Computed values

Calculations on Cu2Pa3Si4 (C2/m) with DFT-r2SCAN yield a plasma energy of 1.99 eV, a root-mean-square Fermi velocity of 1.89 ×10⁵ m/s, a ρλ of 26.1 ×10⁻¹⁶ Ω m², an ω_p,min of 1.66 eV, a maximum plasma frequency of 2.29 eV and a ρ_0λ along the best axis of 20.9 ×10⁻¹⁶ Ω m².
With DFT-r2SCAN, we obtain for Ag2Pd9Y (P4/mmm) a plasma energy of 4.12 eV, a root-mean-square Fermi velocity of 3.45 ×10⁵ m/s, a ρλ of 13.2 ×10⁻¹⁶ Ω m², an ω_p,min of 3.66 eV, a maximum plasma frequency of 4.33 eV and a ρ_0λ along the best axis of 12.2 ×10⁻¹⁶ Ω m².
Calculations on Co8Sc (I4/mmm) with DFT-r2SCAN yield a plasma energy of 4.28 eV, a root-mean-square Fermi velocity of 4.15 ×10⁵ m/s, a ρλ of 14.5 ×10⁻¹⁶ Ω m², an ω_p,min of 4.10 eV, a maximum plasma frequency of 4.63 eV and a ρ_0λ along the best axis of 10.8 ×10⁻¹⁶ Ω m².
With DFT-r2SCAN, we obtain for Rh9Y4Si5 (R-3m) a plasma energy of 3.32 eV, a root-mean-square Fermi velocity of 4.08 ×10⁵ m/s, a ρλ of 20.5 ×10⁻¹⁶ Ω m², an ω_p,min of 2.27 eV, a maximum plasma frequency of 4.77 eV and a ρ_0λ along the best axis of 11.8 ×10⁻¹⁶ Ω m².
With DFT-r2SCAN, we obtain for Pt12Rh3Cr (P4/mmm) a plasma energy of 5.47 eV, a root-mean-square Fermi velocity of 3.57 ×10⁵ m/s, a ρλ of 6.76 ×10⁻¹⁶ Ω m², an ω_p,min of 4.64 eV, a maximum plasma frequency of 5.84 eV and a ρ_0λ along the best axis of 6.03 ×10⁻¹⁶ Ω m².
Calculations on CuPd3Zr8 (P4/mmm) with DFT-r2SCAN yield a plasma energy of 3.78 eV, a root-mean-square Fermi velocity of 4.25 ×10⁵ m/s, a ρλ of 15.9 ×10⁻¹⁶ Ω m², an ω_p,min of 2.87 eV, a maximum plasma frequency of 4.16 eV and a ρ_0λ along the best axis of 13.5 ×10⁻¹⁶ Ω m².
With DFT-r2SCAN, we obtain for V3RhS6 (P-1) a plasma energy of 0.28 eV, a root-mean-square Fermi velocity of 1.26 ×10⁵ m/s, a ρλ of 879 ×10⁻¹⁶ Ω m², an ω_p,min of 0.22 eV, a maximum plasma frequency of 0.33 eV and a ρ_0λ along the best axis of 654 ×10⁻¹⁶ Ω m².
With DFT-r2SCAN, we obtain for LaCaN4 (C2) a plasma energy of 4.86 eV, a root-mean-square Fermi velocity of 5.20 ×10⁵ m/s, a ρλ of 11.4 ×10⁻¹⁶ Ω m², an ω_p,min of 2.94 eV, a maximum plasma frequency of 5.59 eV and a ρ_0λ along the best axis of 8.63 ×10⁻¹⁶ Ω m².
With DFT-r2SCAN, we obtain for Sn6NiSr2 (Amm2) a plasma energy of 4.32 eV, a root-mean-square Fermi velocity of 7.21 ×10⁵ m/s, a ρλ of 20.2 ×10⁻¹⁶ Ω m², an ω_p,min of 1.57 eV, a maximum plasma frequency of 5.43 eV and a ρ_0λ along the best axis of 13.5 ×10⁻¹⁶ Ω m².
With DFT-r2SCAN, we obtain for Hf6P2S (C2/m) a plasma energy of 3.06 eV, a root-mean-square Fermi velocity of 3.38 ×10⁵ m/s, a ρλ of 19.1 ×10⁻¹⁶ Ω m², an ω_p,min of 2.76 eV, a maximum plasma frequency of 3.33 eV and a ρ_0λ along the best axis of 16.3 ×10⁻¹⁶ Ω m².
Calculations on VNp3Na4S8 (R-3m) with DFT-r2SCAN yield a plasma energy of 1.06 eV, a root-mean-square Fermi velocity of 2.38 ×10⁵ m/s, a ρλ of 106 ×10⁻¹⁶ Ω m², an ω_p,min of 0.09 eV, a maximum plasma frequency of 1.30 eV and a ρ_0λ along the best axis of 70.8 ×10⁻¹⁶ Ω m².
With DFT-r2SCAN, we obtain for Ca6ZnAl2 (Immm) a plasma energy of 2.20 eV, a root-mean-square Fermi velocity of 2.83 ×10⁵ m/s, a ρλ of 31.9 ×10⁻¹⁶ Ω m², an ω_p,min of 1.52 eV, a maximum plasma frequency of 3.06 eV and a ρ_0λ along the best axis of 18.4 ×10⁻¹⁶ Ω m².
With DFT-r2SCAN, we obtain for Au3CoY4 (P4/mmm) a plasma energy of 4.63 eV, a root-mean-square Fermi velocity of 5.87 ×10⁵ m/s, a ρλ of 14.2 ×10⁻¹⁶ Ω m², an ω_p,min of 3.97 eV, a maximum plasma frequency of 4.93 eV and a ρ_0λ along the best axis of 12.4 ×10⁻¹⁶ Ω m².
Calculations on MnAgTlBr5 (C2/c) with r²SCAN+U+rVV10 yield a plasma energy of 1.03 eV, a root-mean-square Fermi velocity of 2.18 ×10⁵ m/s, a ρλ of 113 ×10⁻¹⁶ Ω m², an ω_p,min of 0.95 eV, a maximum plasma frequency of 1.15 eV and a ρ_0λ along the best axis of 104 ×10⁻¹⁶ Ω m².
With DFT-r2SCAN, we obtain for Mg2KCs3F9 (P-3m1) a plasma energy of 0.61 eV, a root-mean-square Fermi velocity of 0.53 ×10⁵ m/s, a ρλ of 75.7 ×10⁻¹⁶ Ω m², an ω_p,min of 0.46 eV, a maximum plasma frequency of 0.67 eV and a ρ_0λ along the best axis of 64.9 ×10⁻¹⁶ Ω m².
Calculations on Sr5Ni2Sb (I4/mcm) with DFT-r2SCAN yield a plasma energy of 1.98 eV, a root-mean-square Fermi velocity of 2.66 ×10⁵ m/s, a ρλ of 36.5 ×10⁻¹⁶ Ω m², an ω_p,min of 1.54 eV, a maximum plasma frequency of 2.16 eV and a ρ_0λ along the best axis of 30.5 ×10⁻¹⁶ Ω m².
Calculations on Fe9LaSi4 (I4/mcm) with DFT-r2SCAN yield a plasma energy of 2.60 eV, a root-mean-square Fermi velocity of 2.25 ×10⁵ m/s, a ρλ of 18.9 ×10⁻¹⁶ Ω m², an ω_p,min of 2.44 eV, a maximum plasma frequency of 2.90 eV and a ρ_0λ along the best axis of 16.2 ×10⁻¹⁶ Ω m².
Calculations on RhInSr2O6 (Fm-3m) with DFT-r2SCAN yield a plasma energy of 1.43 eV, a root-mean-square Fermi velocity of 1.66 ×10⁵ m/s, a ρλ of 44.7 ×10⁻¹⁶ Ω m² and a spin polarization of the current of -100 %.
With DFT-r2SCAN, we obtain for ZrYAs2 (R-3m) a plasma energy of 4.61 eV, a root-mean-square Fermi velocity of 6.35 ×10⁵ m/s, a ρλ of 15.7 ×10⁻¹⁶ Ω m², an ω_p,min of 4.45 eV, a maximum plasma frequency of 4.69 eV and a ρ_0λ along the best axis of 15.2 ×10⁻¹⁶ Ω m².
With DFT-r2SCAN, we obtain for RhSr4Sb (C2/c) a plasma energy of 1.71 eV, a root-mean-square Fermi velocity of 3.42 ×10⁵ m/s, a ρλ of 61.3 ×10⁻¹⁶ Ω m², an ω_p,min of 1.28 eV, a maximum plasma frequency of 2.11 eV and a ρ_0λ along the best axis of 44.3 ×10⁻¹⁶ Ω m².
With DFT-r2SCAN, we obtain for Cu2V (P6/mmm) a plasma energy of 2.34 eV, a root-mean-square Fermi velocity of 3.05 ×10⁵ m/s, a ρλ of 28.8 ×10⁻¹⁶ Ω m², an ω_p,min of 1.73 eV, a maximum plasma frequency of 2.59 eV and a ρ_0λ along the best axis of 25.0 ×10⁻¹⁶ Ω m².
Calculations on Ni9LaGe4 (I4/mcm) with DFT-r2SCAN yield a plasma energy of 2.80 eV, a root-mean-square Fermi velocity of 2.15 ×10⁵ m/s, a ρλ of 14.9 ×10⁻¹⁶ Ω m², an ω_p,min of 2.57 eV, a maximum plasma frequency of 3.20 eV and a ρ_0λ along the best axis of 11.3 ×10⁻¹⁶ Ω m².
With DFT-r2SCAN, we obtain for PtPd4La2Ge3 (P-4m2) a plasma energy of 4.58 eV, a root-mean-square Fermi velocity of 5.32 ×10⁵ m/s, a ρλ of 13.2 ×10⁻¹⁶ Ω m², an ω_p,min of 2.84 eV, a maximum plasma frequency of 5.24 eV and a ρ_0λ along the best axis of 10.2 ×10⁻¹⁶ Ω m².